DFT results

Crystal; System; Functional; Remark; Reaction energy (each species adsorbed separately) [eV]
reaction Ru(CH3NC(CH3)NCH2)(Me-amd)(CO)2* → Ru(Me-amd)(CO)2* + CH3NC(CH3)NCH2* on Al/Ru-terminated RuAl(110); Me-amd: N,N'-dimethylacetamidinate; r²SCAN+rVV10//rev-vdW-DF2; "this method puts whole depositions too far uphill; the slab's lower magnetic state isn't used"; -0.30
the reaction Ir(EtCp)* + H* → Ir* + EtCpH* on Ir(100); EtCpH: 1-ethylcyclopentadiene; optB88-vdW//rev-vdW-DF2; this method puts whole depositions too far uphill; 0.67
bond scission in CH3OH* to give CH3* and OH* on Rh(111) with a pre-existing PF3 adlayer of density 3.0 nm⁻²; 1.01 nm² cell; optB88-vdW//rev-vdW-DF2; not checked against measurements; 0.06